DFT results

Crystal, Case, Method, Remark, Internuclear distance of the chlorine-indium bond [angstrom], z − z(top heavy atom of the adsorbate-free surface) [angstrom]
"H/Si(100)-(2×1) (1 ML, one H per dimer atom)", "Cl atom (in Cl3In; bonded to In; one of 2 alike) of reacted InCl3 (inserted into a surface Si-Si bond), adsorption density 0.85 nm⁻²", r2SCAN+rVV10, other products may be lower, 2.35, 3.7